Calculated properties

We ran r²SCAN on the (100) spinel AgIn$_{5}$S$_{8}$ surface and found that its surface energy σ is 0.4 J/m2.
We ran r²SCAN on the (10-2) surface of La2NiPtO6 (P21/c) and found that its surface energy σ is 1.5 J/m2.
When the (114) ordered HgTe$_{0.75}$Se$_{0.25}$ surface (P-4m2, No. 115) is calculated with r2SCAN+rVV10, the surface energy σ is 0.3 J/m2.
When the (331) surface of MgNi4Pt (F-43m) is calculated with r²SCAN, the surface energy σ is 1.9 J/m2.